Computed values

SiO2 (amorphous, ordinary density, from bond switching), one CO molecule, bottleneck of the migration path in one cell (ring of 10 Si, 10 O), centred 2.5 Å from the nearest unperturbed host atom, with a shortest contact of 2.68 Å between O and O by transition-state theory on r2SCAN+rVV10 (remark: not checked against measurements; the glass is a bond-switching model; uncertain by an order of magnitude or more; a real film may be far more permeable) → log10 of the permeability in mol/(m s Pa) (that cell's, dilute gas, 25 °C) -19.8, log10 of the permeability in mol/(m s Pa) (that cell's, dilute gas, 200 °C) -18.0, log10 of the permeability in mol/(m s Pa) (that cell's, dilute gas, 400 °C) -17.1, log10 of the permeability in mol/(m s Pa) (that cell's, dilute gas, 900 °C) -16.0